CoAlCrBSe6 in P3 | r²SCAN+rVV10 | volume 20 Å³/atom
monoclinic HfPdBi<sub>2</sub>O<sub>6</sub> in P2<sub>1</sub>/c, No. 14 | r²SCAN+rVV10 | volume 14 Å³/atom
cubic Co<sub>2</sub>MnTa in Fm-3m, No. 225 | r²SCAN | volume 13 Å³/atom
K2MnV2O7 in P-421m | r²SCAN+U | volume 17 Å³/atom
hexagonal Ir<sub>6</sub>Ge in P6<sub>3</sub>/mmc, No. 194 | r²SCAN | volume 14 Å³/atom
trigonal SiB<sub>2</sub>CS<sub>2</sub> in P3m1, No. 156 | r²SCAN | volume 13 Å³/atom
monoclinic SnBi<sub>2</sub>BaS<sub>6</sub> in P2<sub>1</sub>/m, No. 11 | r²SCAN | volume 25 Å³/atom
triclinic Cs<sub>10</sub>CrO<sub>5</sub>N<sub>15</sub>F in P1, No. 1 | r²SCAN+rVV10 | volume 23 Å³/atom